DFT results

adsorbate-free Ge(100) with buckled Ge-Ge dimers in a p(2×2) arrangement, adsorbed product of the step AlMe2(OiPr) → AlMe(OiPr)* + Me*, adsorbed at a surface density of 0.78 × 10¹⁴ per cm² by r2SCAN on r2SCAN+rVV10 geometries (remark: the product may have lower forms) => adsorbate-induced vacuum level shift relative to the adsorbate-free surface -0.86 eV
zinc-blende-type Al₀.₇₅Sc₀.₂₅N alloyed with Ca and Hf at cation fractions of 8.33% and 8.33%, respectively, fully relaxed Al₂₈Sc₁₂Hf₄Ca₄N₄₈ supercell, one special quasi-random structure by r2SCAN+rVV10 (remark: not checked against measurements) => unit-cell parameter a 4.606 Å
Al₂Ca (Fd3̄m), (V_Ca + Nᵢ) complex by r²SCAN (remark: a host atom left its site as it relaxed) => ΔV_rel, 192-site supercell -1.3 Å^3, shortest defect–Al distance 1.91 Å, N–vacancy-centre distance 2.05 Å, Bader charge of the N defect atom -2.54 e
Sn substituting for one Ti atom at a depth of 5.1 Å in Si/Ti-terminated Ti₅Si₃(0001) by rev-vdW-DF2 (remark: this method missed its lab check on pure metals) => E_sub (Sn replacing Ti, solid α-Sn and solid Ti references) 2.03 eV
HfZrO₄ (Pc), (Y_Hf + Al_Zr) complex, polar orthorhombic phase, Hf and Zr in alternate (001) planes, charge 0, atom: Al with 6 O at 1.84 to 2.08 Å, part of the defect by r²SCAN => net Bader charge on Al in the ground state 2.51 e
aqueous-phase Si–N bond cleavage of Si(OSiH₃)₂(NH₂)–NHSiH₃ (silicon oxynitride cluster) by HF₂⁻ in the presence of NH₄⁺, 1 M pre-complexed etchant, +3 explicit H2O, associative route by ωB97M-V/SMD//B3LYP-D4 (remark: this method missed its lab check) => ΔE_el(separated reactants → reactant complex) -42.1 kJ mol⁻¹, electronic energy of the first transition state (Si-F bond formation) relative to the separated reactants -49.4 kJ mol⁻¹, relative electronic energy of the first intermediate (adduct, separated reactants = 0) -112.2 kJ mol⁻¹, electronic energy at the second saddle point (forming Si···F bond) with the separated reactants taken as zero -72.7 kJ mol⁻¹, E_el(INT2, adduct) − E_el(separated reactants) -112.3 kJ mol⁻¹, TS3 electronic energy (H transfer, vs. free reactants) -93.5 kJ mol⁻¹
α-cristobalite SiO₂(101) surface with 4.9 single silanol groups/nm², reaction O-H* + SnMe(NMe2)3 → O-SnMe(NMe2)2* + HNMe2 (first ligand exchange), A_cell = 1.63 nm² by transition-state theory on rev-vdW-DF2//r2SCAN+rVV10 (remark: r2SCAN+rVV10 missed its lab check on barriers; a barrierless path may exist) => log10 surface reaction rate constant (s⁻¹, from the adsorbed state, 100 °C) 11.7, log10 surface reaction rate constant (s⁻¹, from the adsorbed state, 200 °C) 11.7, log10 surface reaction rate constant (s⁻¹, from the adsorbed state, 300 °C) 11.7, log10 surface reaction rate constant (s⁻¹, from the adsorbed state, 400 °C) 11.7
wurtzite BeO (P63mc), interstitial He, in the lowest form on its migration path by HSE (remark: not checked against measurements) => defect relaxation volume for q = 0 4.3 Å^3